First-principles data

Task: estimate the r2SCAN result for Ca1 Ir1 O6 Si1 [P-31c].
Answer: largest local spin moment inside an integration sphere 1.07 μ_B

Task: estimate the r2SCAN result for C1 Hf1 N1 Ti1 [R3m].
Answer: formation energy per atom -1.49 eV per atom

Q: What does r2SCAN give for Mg5 Mn1 Rh6 [Cmmm]?
A: The g(EF) is 0.46 per eV per atom.

Task: estimate the r2SCAN result for Y4Ag2InAl [R-3m].
Answer: ρλ along the worst axis 22.6 ×10⁻¹⁶ Ω m²